[mBJ] cubic SrHfO3 (Pm-3m): calculated energy band gap = 5.21 eV [experimental value: band gap = 6.1 eV (cubic perovskite)]
[DFT (PBEsol)] Ga₂InAl₃As₆ (#1): energy of mixing ΔE_mix (reference states: In₂GaAs₃ and Al₂GaAs₃, both in space group Imm2) = 2.978 meV/atom
[rev-vdW-DF2] VMoTe₄ (#187), neutral v(V), supercell size: 24 atoms: density of states N(E) averaged over approximately EF ± 0.4 eV = 0.441 states/eV per atom, cell spin magnetic moment = 0.002 μB, maximum site-projected spin moment = 0.001 μB
[DFT (PBE)] PtPdSe2S2 (P21/c), (001) surface, 11.2 Å film: calculated Eg^dir = 0.255 eV